First-principles data

When the lutetium osmium boride LuOsB4 [Pbam, No. 55] is calculated with r2SCAN meta-GGA, the incompressibility is 252 GPa.